Simulation summary

When magnesium mercury oxide (Mg₅HgO₆) (P4/mmm) is calculated with revTPSS (remark: doubtful: it includes the strain energy of another functional's geometry), the ΔHf is -2.25 eV/atom.
When Y₃Sb₂Te (P3̄m1) is calculated with SG4, the ΔHf is -1.28 eV/atom.
When Cs₄Cd₂SeS₃ (Cm) is calculated with r2SCAN+D3(BJ)-ATM, the ΔHf is -1.25 eV/atom.
When Pb5SnSe3Te3 (P3m1) is calculated with revTPSS (remark: doubtful: it includes the strain energy of another functional's geometry), the ΔHf is -0.45 eV/atom.